{"formula": "Mn3AuZn", "sg": "I4mm", "xc": "r2SCAN", "largest atomic moment [μB]": 3.97, "magnetisation [T]": 0.56, "size of the spin polarisation at Fermi level [%]": 29, "lead of parallel spins over the best other order [meV per magnetic atom]": -186}
{"formula": "β-Si3N4", "sg": "P63/m", "case": "temperature: 300, bands: hse06, carriers: electrons, doping: 19", "xc": "derived from HSE06 and from r2SCAN's bands fitted to HSE06's (with spin-orbit coupling)", "calculated band gap with spin-orbit coupling [eV]": 5.79, "experimental value": "Si3N4 (amorphous): band gap 5.0 eV (298 K)"}
{"formula": "BaPd2Ge2", "sg": "I4/mmm, No. 139", "xc": "r2SCAN", "width of the hyperbolic range of photon energy [eV]": 0.00, "chroma C*": 19, "lightness L*": 82, "redness a*": -4, "yellowness b*": 19, "least plasma energy over polarisations [eV]": 3.86}
{"formula": "SrAlHO2", "sg": "Ima2, No. 46", "xc": "r2SCAN", "net magnetic moment [μB per atom]": 0.00}
{"formula": "SrAs", "sg": "P-62m, No. 189", "xc": "r2SCAN+rVV10", "net magnetic moment [μB per atom]": 0.00}
{"formula": "Rb4Hg3Sn3F18", "sg": "P-3, No. 147", "xc": "r2SCAN+rVV10 with independent particles and HSE06's gap, at long wavelengths", "long-wave birefringence by independent particles": 0.309, "long-wave refractive index by independent particles": 1.70}
{"formula": "YBiSb2O8", "sg": "C2, No. 5", "xc": "r2SCAN", "net magnetic moment [μB per atom]": 0.00}
{"formula": "Lu2NiIr", "sg": "Fm-3m, No. 225", "xc": "PBEsol", "net magnetic moment [μB per atom]": 0.00}